Calculated properties

crystal; symmetry; case; lab value; theory; formation enthalpy [eV/atom]
Cu₂Se₃; R3̄m; -; -; r²SCAN+rVV10; -0.14
Ga₂Ge₇; Pmma; -; -; DFT-PBEsol; 0.02
NaLi₆La₄V₈O₂₄; Pmm2; -; -; DFT (r2SCAN); -2.82
LiGd4H3Cl8; Pm; -; -; DFT (r2SCAN); -1.98
La3Ag3Al2; P21/m; -; -; DFT (r2SCAN); -0.38
InWO; P-3; -; -; DFT (r2SCAN); -0.95
TiIr₂O₇; P2₁/c; -; -; r²SCAN+rVV10; -1.53
CaHfO; P3m1; no spin; -; DFT (r2SCAN); -2.11
PtGe₃; P3̄m1; -; -; DFT (r2SCAN); -0.22
Sr₃Ca₅Mn₈O₂₄; Pm; -; -; DFT (r2SCAN); -2.60
HfTe3; P21/m; -; -; optB86b-vdW; -0.63
GdBi₃O₆; C2/c; -; -; r²SCAN+rVV10; -1.94
Ca₃TiOS₄; P1̄; -; -; DFT (r2SCAN); -2.38
Zr₄TaB₂; P6₃/mmc; -; -; DFT (r2SCAN); -0.37
cuprous telluride (Cu₂Te); R3̄m; -; Cu2Te (phase not stated): formation enthalpy = -10 kcal/mol, or -0.145 eV/atom (298 K); r²SCAN+rVV10; 0.09
RbK₂NbSe₄; I4̄2m; -; -; HSEsol; -1.20
InBS₃; C2/c; -; -; r²SCAN+rVV10; -0.59
Mn2Ni2SiAs; R3m; -; -; DFT (r2SCAN); -0.38
pyroxene-type BiGaO₃; -; -; -; r²SCAN+rVV10; -1.74
ZnIn2S4; I-4; -; -; DFT (r2SCAN); -0.82
SrCuCrF₆; P1̄; -; -; r²SCAN+U; -3.04
Ca₃TeSe₂; C2/m; -; -; DFT (r2SCAN); -2.17
Sr₂Sn; Pnma; -; -; DFT (r2SCAN); -0.75
Cu2Ru2O5; Pmmn; -; -; DFT (r2SCAN); -0.85
Mg₄MnO₅; P2/c; -; -; r²SCAN+U; -2.82
Th₅CdAs₄; R3̄m; -; -; r²SCAN+rVV10; -1.24
RbAgNiF6; F-43m; -; -; r²SCAN+U; -2.00
BaAuGaSe3; P4cc; -; -; DFT (r2SCAN); -1.16
Si₂Bi₂Se; P3̄; -; -; r²SCAN+rVV10; -0.09
Y₅N₄; P1̄; -; -; DFT (r2SCAN); -1.73
NiHf₂GeTe₅; R3̄m; -; -; r²SCAN+rVV10; -0.70
KCu2As; I41/amd; -; -; r²SCAN+rVV10; -0.11